Q: What does ωB97M-V with measured sublimation enthalpies give for the reaction Ir(C2H4)2Cp(g) + 25/2 O3(g) → Ir(s) + 2 C2H4(g) + 5 CO2(g) + 25/2 O2(g) + 5/2 H2O(g) (remark: this method missed its lab check)?
A: The reaction enthalpy at 298 K is -51.03 eV.

Q: What does ωB97X-D3(BJ) give for gaseous NiO(OH)⁻ (triplet, anion of: hydroxooxonickel)?
A: The Hirshfeld charge on the Ni atom is -0.01 e, the Hirshfeld charge on the lone O on the central Ni is -0.58 e, the Hirshfeld charge on the hydroxo ligand is -0.40 e, the Hirshfeld spin population on the Ni atom is 1.33, the Hirshfeld spin population on the lone O on the central Ni is 0.60 and the Hirshfeld spin population on the hydroxo ligand is 0.08.

Task: estimate the r²SCAN+rVV10 on r²SCAN geometries result for an Cu atom dissolved interstitially in amorphous SiOCN with 11% H content (0 charge state, average over supercells) (remark: not checked against measurements; the glass is a bond-switching model).
Answer: barrier to migrate 10 Å from its lowest site 1.76 eV

Q: What does ωB97M-V/SMD//B3LYP-D4 give for the aqueous cleavage of the Sn-O bond of Sn(OH)3-OIn(OH)2(H2O) (a cluster model of an oxide of In, Ga, Zn or Sn, such as IGZO or ITO) by F⁻ (3 further explicit waters, etchant at 1 mol/L, a path on which the metal first binds the new group) (remark: this method missed its lab check; the metal has fewer neighbors than in many solids, so may react far more easily than its film; the metal may hold too few waters; ωB97M-V's barriers on metals are below measured ones; forms with a further bridge, which can be much lower, were left out)?
A: The gas-phase electronic part of the Gibbs energy barrier at 25 °C is 78.1 kJ/mol, the continuum solvation part of the Gibbs energy barrier at 25 °C is -34.4 kJ/mol, the zero-point part of the Gibbs energy barrier at 25 °C is -2.2 kJ/mol, the thermal enthalpy part of the Gibbs energy barrier at 25 °C is -0.2 kJ/mol and the entropic (-TΔS) part of the Gibbs energy barrier at 25 °C is -0.3 kJ/mol.

Q: What does PBEsol ΔSCF on r²SCAN+rVV10 geometries give for a surface Si atom (bonded to 4 N; 3.6 Å below the adsorbate-free surface's top heavy atom) beside intact adsorbed BuNH2 on NH₂/NH-terminated a-Si₃N₄ (4.3 NH₂ nm⁻², 4.3 NH nm⁻²) (adsorption density 0.86 nm⁻²) (remark: its lab check passed, but had no case like this; one small patch, and a learned potential made the glass; the surface is metastable, as it has a lower form; a bond of the surface opens)?
A: The core-level Si 2p3/2 binding energy (from the vacuum level of the adsorbate-free surface, calibrated to one measured line) is 105.26 eV and the core-level Si 2p3/2 binding-energy shift (relative to the substrate's own line) is 0.15 eV.

Q: What does r²SCAN on r²SCAN+rVV10 geometries give for a surface Hf atom (bonded to 6 O, and to Cl of the adsorbate; 1.2 Å below the adsorbate-free surface's top heavy atom; one of 5 alike) beside reacted Si2Cl6 (split into Cl4Si2 (on Hf and O) and 2 × Cl (on Hf)) on pristine monoclinic HfO₂(-111) (adsorption density 0.76 nm⁻²) (remark: other products may be lower)?
A: The Bader charge of Hf (ground state) is 2.60 e, the Bader charge of Hf (with the core hole, counting its charge) is 2.73 e and the range of the initial-state Hf 4f7/2 shifts over the like atoms (highest less lowest) is 0.49 eV.

Q: What does hybrid DFT (HSE06) give for C on As's site in cubic BAs (F-43m) (charge -1) (remark: from a small supercell, whose images affect the defect strongly)?
A: The on-site force constant of C (in any direction) is 20.4 eV/Å².

Task: estimate the RPBE//r²SCAN+rVV10 result for the reaction Ge2H6(g) + Cl* → GeH3* + GeH3Cl(g) (exchange with a surface group; the two bonds swap partners) at a surface Ge atom next to Si on (2×1) phase of Cl-covered Si(001) (surface cell area 2.36 nm²) (remark: not checked against measurements; includes a rearrangement after desorption).
Answer: desorption energy of the gaseous product -1.19 eV

Task: estimate the RPBE result for Pt_6 cluster on TiN(111) with NH at 100% of the next-layer N sites (unreacted with the surface) (remark: the same calculation in r2SCAN+rVV10 missed its lab check; a lower flat form between the capping groups may have been missed; a larger cell may hold a lower, longer shape; an idealized termination).
Answer: energy of the heaped or upright form less the flat-lying form 0.83 eV

Q: What does LAK on r²SCAN geometries give for an O atom (bonded to 3 In; 3.86 Å from the defect) at interstitial H (charge -1; as a hydroxyl; nearest metals In at 2.7 Å, In at 2.7 Å, In at 2.7 Å, Ga at 2.8 Å and In at 3.2 Å) in amorphous ternary oxide containing indium and gallium in a mole ratio of 3 to 1 (remark: such values missed their lab check; a learned potential made the glass; metals trap two of the electrons, and in HSE06 such forms are almost never as stable as charge +1; includes a lasting rearrangement of the glass)?
A: The quadrupole coupling C_Q of ¹⁷O is 3.38 MHz.

Task: estimate the DFT (r2SCAN) result for one H sitting in an O vacancy of amorphous In-Ga oxide having In:Ga = 1:2 (EF at the CBM, chemical potentials referenced to ½O₂ and ½H₂) (remark: a learned potential made the glass; not checked against measurements; some of its traps are shallow in r2SCAN, and may ionise in a larger cell).
Answer: standard deviation over sites of the formation energy (charge -1) 0.57 eV

Task: estimate the scalar-relativistic r²SCAN result for a pair of neutral Be and Hf atoms in vacuum (pair potential normalized to the Coulomb repulsion of the bare nuclei, lowest electronic state obtained) (remark: not checked against measurements).
Answer: screening function (0.15 Å apart) 0.311, screening function (0.2 Å apart) 0.229, screening function (0.25 Å apart) 0.173, screening function (0.3 Å apart) 0.135, screening function (0.35 Å apart) 0.107 and screening function (0.4 Å apart) 0.0856

Q: What does rev-vdW-DF2//r²SCAN+rVV10 give for the reaction InBr2* + F* + SiBr4(g) → InBr3* + SiFBr3(g) at a top In atom (originally bonded to 6 F) on InF₃(01-12) surface (surface unit cell of 1.17 nm²) (remark: not checked against measurements; a state may be metastable)?
A: The reaction energy of the ligand's uptake is -0.51 eV.

Q: What does DFT-LDA give for zinc blende Ga0.75Sc0.25N with Lu on 2.08% of the cation sites (stress-free, one quasi-random Ga35Sc12LuN48 cell) (remark: not checked against measurements)?
A: The lattice constant a is 4.556 Å.

Task: estimate the PBE0-D3(BJ)//ωB97X-D3(BJ) result for the process SiBr₃I(g) + e⁻ → SiBr₂I(g) + Br⁺(g) + 2e⁻ (remark: not checked against measurements).
Answer: thermochemical threshold energy at 0 K 15.37 eV

Task: estimate the r²SCAN on PBEsol geometries result for Ir lattice sites left vacant at random in iridium monosilicide (IrSi) (Pnma) (Ir-site fraction 12%, overall site fraction 6.0/100).
Answer: density of states at the Fermi level 0.27 states/(eV atom)

Q: What does r²SCAN+rVV10 give for a single Mn adatom on bare β-Mo2N(001) (remark: this method missed its lab check on barriers; the slab's magnetism may be an artefact)?
A: The hopping diffusion barrier in the easiest direction is 0.449 eV.

Q: What does rev-vdW-DF2//r²SCAN+rVV10 give for the reaction O(surface) + F2(g) → 2 F(surface) + 1/2 O2(g) on fluorinated bixbyite In₂O₃(111) with 3.4 bridging F per nm², after 1.1 O per nm² were each swapped for 2 F (surface unit cell of 1.78 nm²) (remark: not checked against measurements)?
A: The mean reaction energy (from zero up to this coverage) is -4.16 eV.

Q: What does hybrid DFT (HSE06) give for the complex formed by Cl incorporated on the C sublattice and an O interstitial in 4H-silicon carbide (most favourable atomic arrangement for each defect charge) (remark: it may have changed its form; not checked against measurements)?
A: The change in formation energy at -2% biaxial strain in the (001) plane (charge 0) is 817 meV and the change in formation energy at -1% strain under uniaxial stress along [100] in the most favourable orientation (charge 0) is 102 meV.

Q: What does LDA + Landauer transport give for the (10-13)[1-210] symmetric tilt grain boundary in AlB2-type TiB2 (remark: the same calculation in r2SCAN missed its lab check on pure metals' clean boundaries; its magnetic state is unsure)?
A: The specific resistance is 3.81 fΩ m², the mean electron reflection probability is 53.5 % and the Landauer conductance per area is 0.1403 ×10¹⁵ S/m².

Task: estimate the transition-state theory with Eckart tunneling on ωB97M-V//ωB97X-D3(BJ) result for the gas-phase reaction MoCl5 + Si(NH2)(OSiH3)3 → Mo(NHSi(OSiH3)3)Cl4 + HCl (second reactant: a molecular model of an amino group on oxide; surface modeled: silicon oxynitride) (remark: not checked against measurements).
Answer: log10 of the reaction probability per collision (100 °C, high-pressure limit) -8.8, log10 of the reaction probability per collision (200 °C, high-pressure limit) -8.6, log10 of the reaction probability per collision (300 °C, high-pressure limit) -8.4 and log10 of the reaction probability per collision (400 °C, high-pressure limit) -8.3

Task: estimate the r²SCAN on PBEsol geometries result for Al lattice sites left vacant at random in scandium trialuminide (Al₃Sc) (Pm-3m) (Al-site fraction 4%, overall site fraction 2.9/100).
Answer: density of states at the Fermi level 0.31 states/(eV atom)

Task: estimate the r²SCAN molecular dynamics result for one impact of a neutral 14.3 eV Xe atom on bare Pt(111) slab (45° off-normal incidence, aimed along a line 0.97 Å from one top-layer Pt atom and 1.34 Å from another, substrate temperature 0 K, depths relative to the highest substrate atom, negative above it) (remark: one trajectory, not a mean).
Answer: kinetic energy of the slab (at 1.3 fs) 0.00 eV, kinetic energy of the slab (at 16.5 fs) 0.00 eV, kinetic energy of the slab (at 30.6 fs) 0.00 eV, kinetic energy of the slab (at 44.7 fs) 0.00 eV, kinetic energy of the slab (at 59 fs) 0.01 eV and kinetic energy of the slab (at 73.8 fs) 0.10 eV

Q: What does hybrid DFT (HSE06) give for a Ru interstitial in 2H-tungsten diselenide (P6₃/mmc) (remark: a lower state may be missing; less sure for a partly filled d or f shell; this method missed its lab check)?
A: The transition level above valence band (+1/0) is 0.63 eV, the transition level below conduction band (+1/0) is 0.89 eV, the transition level above valence band (0/-1) is 1.09 eV and the transition level below conduction band (0/-1) is 0.43 eV.